cubic gallium arsenide, iron at an interstitial site, charge +2, spin 2, about C3v symmetry, nucleus: As with 1 Fe at 2.48 Å and 4 Ga at 2.51 to 2.55 Å, 2.48 Å from the atom with the most spin, mean of 3 alike by r2SCAN on HSE06 geometries => ⁷⁵As nuclear quadrupole coupling constant -21.8 MHz, spin density integrated over the atom's Voronoi cell 0.105 electrons
cubic indium oxide, arsenic replacing oxygen, charge +2, spin 1/2, about C1 symmetry, nucleus: As with 1 O at 1.79 Å and 3 In at 2.43 to 2.76 Å, part of the defect and with the most spin by r2SCAN on HSE06 geometries (remark: this charge is never the stable one) => ⁷⁵As nuclear quadrupole coupling constant -295 MHz, spin density integrated over the atom's Voronoi cell 0.563 electrons
hexagonal gallium nitride, arsenic-iron pair (As(N)–Fe(Ga)), charge +2, spin 5/2, about Cs symmetry, nucleus: As with 1 Fe at 2.32 Å and 3 Ga at 2.35 to 2.42 Å, part of the defect, 2.32 Å from the atom with the most spin by HSE06 (remark: a state with opposed spins is lower; not HSE06's ground state) => ⁷⁵As nuclear quadrupole coupling constant -229 MHz, EFG asymmetry parameter η 0.28, spin density integrated over the atom's Voronoi cell 0.174 electrons, site-projected net spin of s character (PAW sphere) 0.003 electrons, local p-channel spin population (PAW-sphere projection) 0.098 electrons, d-projected spin magnetization within the atom's PAW sphere 0.004 electrons